Task: estimate the BEEF-vdW result for Ba3SrTaNbO9 (space group #156) (remark: doubtful: the cell and its end members may not have kept one structure).
Answer: formation energy referenced to the P-3m1 phases of Ba3SrTa2O9 and Ba3SrNb2O9 -0.324 meV atom⁻¹